Calculated properties

Task: estimate the r2SCAN with hybrid band edges result for amorphous Ta2O5 on 4H-SiC (remark: a learned potential made the glass).
Answer: valence-band edge of the semiconductor above that of the insulator 2.079 eV